SrSn2O3 (Pcca)
functional: optB86b-vdW
density: 4.53 g/cm³
energy above competing phases: 59 meV/atom

Gd3AlN (Pm-3m)
functional: r2SCAN meta-GGA
density: 7.54 g/cm³
cohesive energy: 5.04 eV/atom
states at Fermi level: 0.321 per eV per atom